{"formula": "4H-SiC", "sg": "P63mc", "case": "As on Si's site next to Be on Si's site, 4H polytype, charge 0, spin 1/2, on the hexagonal site of Si and the quasi-cubic site of Si, about C1 symmetry, nucleus: Si with 4 C at 1.86 to 1.90 Å, 1.86 Å from the atom with the most spin, the 3rd highest in isotropic coupling's size of 3 such", "xc": "DD-PBE0 on HSE06 geometries", "net spin on the atom (in its Voronoi cell) [electrons]": 0.005}
{"formula": "monoclinic HfO2", "sg": "P2_1/c, no. 14", "case": "F–S complex (F_i–S_O), charge 0, spin 1/2, on the O site with 3 Hf at a mean 2.08 Å, about C1 symmetry, nucleus: Hf with 6 O at 2.12 to 2.31 Å, 1 F at 2.24 Å and 1 S at 2.45 Å, 2.45 Å from the atom with the most spin", "xc": "DFT-HSE06", "remark": "this charge is never the stable one", "net spin on the atom (in its Voronoi cell) [electrons]": 0.015, "net p spin on the atom (in its PAW sphere) [electrons]": 0.001, "net d spin on the atom (in its PAW sphere) [electrons]": 0.009}
{"formula": "cubic Y2O3", "sg": "Ia-3", "case": "Bi on Y's site, charge +1, spin 1/2, on the Y site with 6 O at a mean 2.28 Å, about S6 symmetry, nucleus: Y with 6 O at 2.24 to 2.33 Å, 4.03 Å from the atom with the most spin, mean of 6 alike", "xc": "DFT-HSE06", "remark": "this charge is never the stable one", "net spin on the atom (in its Voronoi cell) [electrons]": 0.002, "net p spin on the atom (in its PAW sphere) [electrons]": 0.001, "net d spin on the atom (in its PAW sphere) [electrons]": 0.001}
{"formula": "hexagonal La2O3", "sg": "P-3m1", "case": "Ge on La's site next to Si on La's site, charge -1, spin 1/2, about C1 symmetry, nucleus: La with 7 O at 2.32 to 2.75 Å, 3.86 Å from the atom with the most spin", "xc": "DFT-HSE06", "remark": "this charge is never the stable one", "net spin on the atom (in its Voronoi cell) [electrons]": 0.004, "net p spin on the atom (in its PAW sphere) [electrons]": 0.001, "net d spin on the atom (in its PAW sphere) [electrons]": 0.003, "net f spin on the atom (in its PAW sphere) [electrons]": 0.001}
{"formula": "HfZrO4", "sg": "Pc", "case": "F on O's site next to W on Hf's site, polar orthorhombic phase, Hf and Zr in alternate (001) planes, charge -1, spin 1, on the O site with 2 Hf and 1 Zr at a mean 2.11 Å, about C1 symmetry, nucleus: Hf with 7 O at 2.06 to 2.21 Å, 3.18 Å from the atom with the most spin", "xc": "DD-PBE0 on HSE06 geometries", "net spin on the atom (in its Voronoi cell) [electrons]": 0.033}